Crystal  Space group  Case  Functional  Result
Rb₂ZrI₆ (rubidium zirconium iodide)  Fm-3m  -  PET-OMat-S (machine-learned potential)  volume per atom 46.4 A^3/atom
Zn2HfSnO6  R3  2 + 2 superlattice  PBEsol  ΔH_f -2.13 eV per atom
ordered TiSe₀.₅S₀.₅  P-3m1  superlattice period 2 + 2  HSE06  calculated E_gap 0.00 eV
CoNi intermetallic  P4/nmm  superlattice period 4 + 4  MACE-MPA-0 (machine-learned potential)  volume per atom 10.9 A^3/atom